We ran r²SCAN+rVV10 on PbYCuS3 (Pnma) and found that its net spin moment is 0.00 Bohr magnetons per atom.
When LaTaO4 (lanthanum tantalate) (No. 15) is calculated with DFT-r2SCAN, the net spin moment is 0.00 Bohr magnetons per atom.
When Hg15Cd16RuO16Se16 (P1) is calculated with DFT-r2SCAN (remark: the magnetic order is undecided), the net spin moment is 0.01 Bohr magnetons per atom.
When Ca3TeO6 (calcium orthotellurate) (No. 14) is calculated with DFT-r2SCAN, the net spin moment is 0.00 Bohr magnetons per atom.
We ran DFT-r2SCAN on alpha-quartz silica (No. 154) and found that its net spin moment is 0.00 Bohr magnetons per atom.
We ran DFT-r2SCAN on MgLu24Sr11O48 (No. 44) and found that its net spin moment is 0.00 Bohr magnetons per atom.
We ran PBE0 on EuLa8Ba3F32 (No. 1) (remark: the magnetic order is undecided) and found that its net spin moment is 0.16 Bohr magnetons per atom.
We ran DFT-r2SCAN on Ga3RuTb (No. 221) (remark: 4f moments left out) and found that its net spin moment is 0.00 Bohr magnetons per atom.
We ran r²SCAN+rVV10 on langasite-type ZrGa5La3O14 and found that its net spin moment is 0.00 Bohr magnetons per atom.
We ran DFT-HSE06 on NaLa3GeMo3O16 (No. 81) and found that its net spin moment is 0.00 Bohr magnetons per atom.
When AlPd2 (No. 62) is calculated with DFT-r2SCAN, the net spin moment is 0.00 Bohr magnetons per atom.
When CuPt-ordered Ga2AsP (R3m) is calculated with DFT-r2SCAN, the net spin moment is 0.00 Bohr magnetons per atom.
We ran r²SCAN+U+rVV10 on Sr2Mn2O5 (Pbam) and found that its net spin moment is 0.00 Bohr magnetons per atom.
When V2Ta (No. 139) is calculated with DFT-r2SCAN, the net spin moment is 0.00 Bohr magnetons per atom.
When CaSi2O5 (No. 2) is calculated with DFT-r2SCAN, the net spin moment is 0.00 Bohr magnetons per atom.
When Zr7CoO16 (No. 1) is calculated with DFT-r2SCAN, the net spin moment is 0.00 Bohr magnetons per atom.
We ran DFT-r2SCAN on Hf20Ag3ZnSn12 (P-31m) and found that its net spin moment is 0.00 Bohr magnetons per atom.
When Zr3N2 (No. 167) is calculated with r²SCAN+rVV10, the net spin moment is 0.00 Bohr magnetons per atom.
When HgBaS2 (No. 26) is calculated with r²SCAN+rVV10, the net spin moment is 0.00 Bohr magnetons per atom.
We ran r²SCAN+rVV10 on Ir2BiO6 (No. 162) and found that its net spin moment is 0.00 Bohr magnetons per atom.
When LaBO3 (Pnma) is calculated with DFT-HSE06, the net spin moment is 0.00 Bohr magnetons per atom.
We ran r²SCAN+rVV10 on KMo3Te3 (P63/m) and found that its net spin moment is 0.00 Bohr magnetons per atom.
We ran DFT-r2SCAN on Ta6C3N (R3) and found that its net spin moment is 0.00 Bohr magnetons per atom.
When Be2GeSiP4 (I-4) is calculated with r²SCANh, the net spin moment is 0.00 Bohr magnetons per atom.